Calculated properties

[MACE-MPA-0+D3(BJ) (machine-learned potential)] quartz (SiO₂) in P3₂21: energy relative to the Imma structure = -42.80 meV/atom